- YAuAg (space group #107): PBEsol E_form -0.64 eV atom⁻¹